wurtzite InN (P63mc), -2% biaxial strain in the (10-10) plane by PBE → c-axis length 5.675 Å, volumetric mass density 6.802 g/cm^3, average distance from each atom to its closest neighbor 2.169 Å, distance from indium to the closest atom in its first coordination shell 2.169 Å, d$_{max}$ from In to its first coordination shell 2.174 Å, lattice strain perpendicular to the (10-10) planes 1.744 % [lab value: unstrained InN (P63mc): density = 6.81 g/cm³ (298 K); unstrained InN (wurtzite, P63mc): a = 3.54, c = 5.74 Å]
In3Ga2N5 (Cm) by PBEsol → mean atomic volume 14 Å3/atom